First-principles data

LC-ωPBE-D3(BJ)/SMD//B3LYP-D4 predicts that Si–O bond cleavage in Si(OSiH3)(OH)2-OSiH3 (SiO2 cluster model) by HF with H3PO4 in aqueous solution (3 further explicit waters, etchant at 1 mol/L, its parts already together, associative path) (remark: this method missed its lab check; in ωB97M-V/SMD it lies below a neighboring minimum, so is no barrier from that side) has a ΔG‡(TS2, H transfer) measured from the separated reactants at 25 °C of 38.0 kJ mol⁻¹.